the reaction Ir(CH2CHCHCH2)(Cp)* → Ir(Cp)* + CH2CHCHCH2* on Ir(111); rev-vdW-DF2 (remark: this method puts whole depositions too far uphill); reaction energy (each species adsorbed separately) -3.13 eV
the reaction TiI4* + AlI2* → AlI3* + TiI3* on Al-terminated γ-TiAl(110); rev-vdW-DF2 (remark: this method missed its lab check; an adsorbed state has a lower form, perhaps behind a barrier; the path may rise further; a lower minimum lies just before the saddle; only an estimate, as no saddle converged; a reactant or product has no intact minimum; further bonds break past the saddle); activation barrier from the separately adsorbed reactants 0.01 eV
H-terminated AlN(0001̄), reaction In(CH3)3(g) + H* → In(CH3)2* + CH4(g) (exchange with a surface group; the molecule's C atom bonds to the surface group's H atom, and the rest of the molecule stays on the surface) at a surface N atom, θ_H = 0.75 ML, cell area 1.00 nm²; r2SCAN+rVV10; Bader charge of the reacting N atom at the transition state -2.31 e; Bader charge of the reacting H atom at the transition state 0.34 e; Bader charge of the reacting In atom at the transition state 1.36 e; Bader charge of the reacting C atom at the transition state -0.38 e
molybdenum (Im3̄m, #229), W impurity on the (110) surface, W embedded in the topmost layer midway between steps, replacing one Mo, W–W spacing 8.1 Å parallel to the steps, which run along [11̄1] between 11.5 Å terraces on non-reconstructed vicinal (5 4 1̄); PBEsol (remark: converged only to about 0.04 eV); change in the work function from the clean surface's 0.02 eV
gas-phase reaction Pd(mmp)2 → Pd(mmp) + mmp, mmp: 1-methoxy-2-methyl-2-propoxo; r2SCAN-D4//PBE0-D3(BJ) (remark: not checked against measurements); bond dissociation enthalpy at 298 K 322.1 kJ/mol
Pb₃CuHf₅ (P6₃/mcm, #193), r²SCAN geometry; PBEsol + Boltzmann transport with a constant mean free path (remark: the same calculation in r2SCAN missed its lab check; a component's sign depends on the scattering that is assumed; may not be converged; so anisotropic that a polycrystal's value can lie far from the mean); ordinary weak-field Hall coefficient at 295 K (negative if electron-like) (field along a) -1.15 ×10⁻¹⁰ m³/C; ordinary weak-field Hall coefficient at 295 K (negative if electron-like) (field along c) -1.94 ×10⁻¹⁰ m³/C; ordinary weak-field Hall coefficient at 295 K (negative if electron-like) (averaged over directions) -1.41 ×10⁻¹⁰ m³/C
amorphous InGaZnO_x (In/Ga/Zn molar ratio 4/2/3), In atom (bonded to 5 O at 2.08 to 2.22 Å), defect-free quenched configuration #1; LAK on r2SCAN geometries (remark: such values missed their lab check, which had only other elements; a learned potential made the glass; the sign means little, as η is near 1); quadrupole coupling C_Q of ¹¹⁵In 151 MHz
F-terminated m-HfO₂(1̄11) (18.3 F nm⁻²), after surface restructuring, in a cell of 1.31 nm²; HSE06-D3(BJ)//r2SCAN+rVV10 (remark: the surface has many rebuilt forms, and lower ones may exist; the surface is metastable, as it has a lower form); highest occupied level of the slab (relative to vacuum) -10.77 eV; lowest unoccupied level of the slab (relative to vacuum) -4.47 eV
elemental ruthenium (P6₃/mmc, #194), randomly distributed substitutional Si on Ru sites, mean over directions with stationary atoms, 12.0 defects for every 100 sites of the host lattice; PBEsol + Kubo-Greenwood (remark: not checked against measurements); residual resistivity 73.3 μΩ cm; residual resistivity per defect concentration 6.1 μΩ cm per % of sites
aqueous cleavage of the Si-Ge bond of Si(OSiH3)2(GeH3)-GeH3 (a cluster model of SiGe under its native oxide) by HF, 1 M etchant, 3 more waters treated explicitly, associative channel; r2SCAN-D4/SMD//B3LYP-D4 (remark: this method missed its lab check; ωB97M-V's barriers for Ge and SiGe are far above those from measured etch rates); Gibbs energy barrier at 25 °C (largest rise from the reactants or any minimum reached first) 59.7 kJ/mol; log10 of the Eyring rate per bond in s⁻¹ (25 °C, 1 mol/L of etchant) 2.3
Bi₃Ba (Pm3̄m, #221), r²SCAN geometry; r2SCAN (remark: without dispersion, so weakly bound layers or chains may lie too far apart; the lattice has imaginary phonons at 295 K in one or more functionals); product ρλ of resistivity and mean free path (constant mean free path) 13.4 ×10⁻¹⁶ Ω m²
NiCl₂ (bulk) (R-3m), etch reaction NiCl2(s) + DME(g) → NiCl2(DME)(g) (DME = 1,2-dimethoxyethane); rev-vdW-DF2//r2SCAN+rVV10 (remark: only r2SCAN+rVV10 has a lab check's verdict); overall reaction energy per atom removed 1.14 eV
the aqueous cleavage of the Ta-O bond of TaO(OH)2-OTaO(OH)2 (a cluster model of Ta2O5) by acid hydrolysis with H3O⁺, 6 further explicit waters, etchant at 1 mol/L, hydrolysis; ωB97M-V/SMD//B3LYP-D4 (remark: this method missed its lab check; the change with temperature is unreliable; the metal has fewer neighbors than in many solids, so may react far more easily than its film; the metal may hold too few waters; ωB97M-V's barriers on metals are below measured ones; forms with a further bridge, which can be much lower, were left out); Gibbs energy barrier at 80 °C (largest rise from the reactants or any minimum reached first) 105.8 kJ/mol; log10 of the Eyring rate per bond in s⁻¹ (80 °C, 1 mol/L of etchant) -2.8; Gibbs energy barrier at 160 °C (largest rise from the reactants or any minimum reached first) 108.3 kJ/mol; log10 of the Eyring rate per bond in s⁻¹ (160 °C, 1 mol/L of etchant) -0.1
a-InGaZnO₄ obtained at a quenching rate of 270 K ps⁻¹, O atom (bonded to 1 Ga and 2 Zn; 2.78 Å from the defect) at an O vacancy holding one H (charge -1; as H on metal; the missing O was bonded to 1 In, 1 Ga and 2 Zn; nearest metals Ga at 1.9 Å, In at 2.2 Å, Zn at 2.2 Å, Zn at 2.7 Å and Zn at 3.6 Å); r2SCAN (remark: such values missed their lab check; a learned potential made the glass; it may ionize in a larger cell; metals trap two of the electrons, and in HSE06 such forms are almost never as stable as charge +1); quadrupole coupling C_Q of ¹⁷O 5.09 MHz; field-gradient asymmetry η 0.80
the gas-phase dissociative ionization e⁻ + SiH2Ph → SiHPh⁺ + H + 2 e⁻; ωB97M-V//ωB97X-D3(BJ) (remark: not checked against measurements); thermochemical threshold energy at 0 K 10.58 eV
amorphous In-Ga-Zn oxide (In:Ga:Zn = 2:1:1), O atom (bonded to 3 In and 1 Ga; to 2 In and 1 Ga without the defect; 3.37 Å from the defect) at an O vacancy holding one H (charge -1; as H on metal; the missing O was bonded to 1 In, 1 Ga and 1 Zn; nearest metals In at 2.2 Å, In at 2.6 Å, Ga at 3.3 Å, Zn at 3.6 Å and Ga at 3.8 Å); r2SCAN (remark: not checked against measurements; a learned potential made the glass; it may ionize in a larger cell; metals trap two of the electrons, and in HSE06 such forms are almost never as stable as charge +1; includes a lasting rearrangement of the glass; without the cell's charged background, about 0.2 eV higher per unit of positive charge; with the core hole its sign may differ); initial-state O 1s binding-energy shift (relative to its element's mean in the defect-free film) -0.01 eV; initial-state O 1s binding-energy shift (relative to the same atom without the defect) 0.28 eV
polar orthorhombic (Pca2_1) Hf₀.₅Zr₀.₅O₂, Al on 6.25% of cation sites, Ge on 3.12% of cation sites, compensating O vacancies on 1.56% of O sites, zero stress, single Zr₁₅Hf₁₄Al₂GeO₆₃ SQS, homogeneous polarization switching via the tetragonal phase; r2SCAN+rVV10 (remark: the tetragonal structure is distorted); mean travel of the anions relative to the cations 0.412 Å; effective charge of an anion over its travel -1.95 e
gaseous Sn(SH)4⁻, doublet, anion of: tetrakis(sulfanyl)tin; ωB97X-D3(BJ); zero-point energy 0.982 eV
fluorinated monoclinic HfO2(001), with 7.6 bridging F per nm², recoil ejection of F from the surface, kick 25° from the outward normal at a random open azimuth to the F atom, which has 2 F-Hf bonds to the surface and is outermost, 1.06 nm² cell at 0 K; r2SCAN (remark: not checked against measurements); frozen-atom removal energy (to take neutral F far away with every atom frozen) 7.33 eV
bare Pt(111), dichlorobis(cyclopentadienyl)hafnium adsorbed, 1.07 nm² cell, gas at 10 Pa; transition-state theory on rev-vdW-DF2//r2SCAN+rVV10 (remark: this method missed its lab check on desorption; a lower, reacted state exists; its electronic state is in doubt); log10 of the equilibrium fractional coverage by the intact molecule, ignoring reactions (250 °C) -3.3
gaseous Ta(OH), name: hydroxotantalum; ωB97M-V//ωB97X-D3(BJ) (remark: not checked against measurements); vertical ionization energy 6.98 eV; vertical electron affinity 0.27 eV; adiabatic electron affinity 0.44 eV; anion vertical detachment energy 0.41 eV
OH-covered 4H-SiC (0001) face (one OH per topmost silicon atom), surface O atom (bonded to H and Si, and to Hf of the adsorbate; donating an H bond to O; level with the adsorbate-free surface's top heavy atom; one of 2 alike) beside the adsorbed product of the step O-H* + Hf(NMe2)4 → O-Hf(NMe2)3* + HNMe2, adsorbed at a surface density of 1.02 × 10¹⁴ per cm²; r2SCAN ΔSCF on r2SCAN+rVV10 geometries (remark: its lab check passed, but had no case like this; an idealized termination; the product may have lower forms); core-level O 1s binding energy (from the vacuum level of the adsorbate-free surface, calibrated to one measured line) 537.26 eV
non-polar orthorhombic (Pbcn) HfO2 with Si on 6.25% of the cation sites, with the dopants filling adjacent cation planes in turn, normal to the polar phase's b axis, Hf₃₀Si₂O₆₄ cell at its equilibrium lattice parameters; HSE06 on r2SCAN+rVV10 geometries (remark: not checked against measurements); highest filled level relative to the polar Pca21 phase's (aligned at the anions) -0.24 eV; lowest empty level relative to the polar Pca21 phase's (aligned at the anions) -0.24 eV
the gas-phase reaction Cd(NEtMe)2 → Cd(NEtMe) + NEtMe; a collision-limit estimate on PBE0-D3(BJ) (remark: not checked against measurements); log10 of an upper bound on the high-pressure rate constant in s⁻¹ (200 °C) -1.9; log10 of an upper bound on the high-pressure rate constant in s⁻¹ (300 °C) 2.0; log10 of an upper bound on the high-pressure rate constant in s⁻¹ (400 °C) 4.7